Simulation summary

[evGW0@r²SCAN] KLiO (space group Cmce), +1.5% shear strain between [100] and [010]: calculated minimum direct band gap = 5.073 eV
[SevenNet-l3i5 (machine-learned potential)] YCuTl5 (space group P4/mmm): bulk modulus B = 45 GPa
[SOGGA11] cubic antiperovskite Ca3GeO (space group Pm-3m), P = 8 GPa: lowest optical-branch frequency at the BZ center (negative for an imaginary mode) = 121.2 cm⁻¹
[LDA+U] EuAgTeF (space group P4/nmm): calculated band gap = 1.10 eV
[MS-PBEl] YSeO3F (space group P21/m), +1.5% [100] uniaxial strain: calculated minimum direct band gap = 4.560 eV
[DFT (LDA)] Sr2AuAs (space group R3m): heat of formation = -0.83 eV/atom
[PET-OMat-S (machine-learned potential)] Cd3SSeTe (space group Imm2): lowest optical-branch frequency at the BZ center (negative for an imaginary mode) = 35.43 cm⁻¹, directionally averaged lattice thermal conductivity κL at 300 K = 4.234 W/mK, isotropic average of the lattice thermal conductivity tensor at 300 K in the absence of isotopic disorder = 4.299 W/mK
[DFT-r2SCAN] Rb5H4Cl (space group Immm): electron effective mass m* = 0.60 m_e
[GFN1-xTB (tight binding)] Al5P3As2 (space group I-4m2): Hill-averaged shear modulus GH = 34.38 GPa, polycrystalline Young's modulus (Hill) = 88.42 GPa, C11 = 122.8 GPa, C12 = 30.64 GPa, C13 = 53.84 GPa, C33 = 97.82 GPa
[HSE06+D3(BJ)] TaNb2Se6H3 (space group Cm): heat of formation = -0.90 eV/atom
[DFT (LDA)] ScCuAg2 (space group P4mm): average volume per atom = 16.0 A^3/atom
[DFT-HSE06] HgMg4Se4Te (space group Imm2) (remark: without LO-TO splitting): highest phonon wavenumber at q = 0 (without LO–TO splitting) = 313 cm⁻¹
[r²SCAN+rVV10] TiNb (space group Fd-3m): density of states within about 0.2 eV of the Fermi energy = 1.872 states/eV per atom, mean Fermi speed = 3.372 10⁵ m/s
[PET-OMAD-S (machine-learned potential)] Mg3Hg2Se5 (space group R3m): bulk modulus B = 48 GPa
[DFT-r2SCAN] VFe4AlSi2 (space group R-3m), -2.25% (10-10) biaxial strain, out-of-plane dimension fixed (remark: without LO-TO splitting): highest phonon wavenumber at q = 0 (without LO–TO splitting) = 434 cm⁻¹
[DFT (LDA)] ZrNiCuSi2 (space group I-4m2), -2.4% [100] uniaxial strain: average volume per atom = 13.2 A^3/atom
[DFT (LDA)] La6Ga2NO (space group Fm-3m) (remark: doubtful): density of states within about 0.2 eV of the Fermi energy = 0.529 states/eV per atom
[PET-OMAD-S (machine-learned potential)] Ca2Pt3Au3Al4 (space group Cmmm): Hill-averaged shear modulus GH = 53.18 GPa, polycrystalline Young's modulus (Hill) = 139.1 GPa, maximum zone-centre vibrational frequency of the computational cell = 388.4 cm⁻¹, Poisson's ratio from the Hill-averaged bulk and shear moduli = 0.308, speed of sound (longitudinal, polycrystalline) = 4.290 km/s, vt (polycrystal) = 2.261 km/s
[rev-vdW-DF2] h-BN, +2.4% isotropic strain within the (0001) plane: energy relative to the unstrained structure = 32.25 meV per atom, average in-plane normal stress (+ tensile, − compressive) = 23.00 GPa
[r²SCAN+SOC] HfTaGaC (space group P-3m1), -1% isotropic strain within the (11-20) plane: density of states within about 0.2 eV of the Fermi energy = 0.288 states/eV per atom, energy relative to the unstrained structure = 3.512 meV per atom, average in-plane normal stress (+ tensile, − compressive) = -3.731 GPa
[rVV10] Mo2SSe2Te (space group P3m1) (remark: without LO-TO splitting): highest phonon wavenumber at q = 0 (without LO–TO splitting) = 340 cm⁻¹
[PET-OMAD-S (machine-learned potential)] Mo2RuIr5Al4 (space group I4/mmm): heat of formation = -0.65 eV/atom
[MVS] GaAl5N6 (space group P31m): electron effective mass m* = 0.30 m_e
[r²SCAN+D3(BJ)-ATM] Fr2LaInI6 (space group Fm-3m) (remark: without LO-TO splitting): highest phonon wavenumber at q = 0 (without LO–TO splitting) = 136 cm⁻¹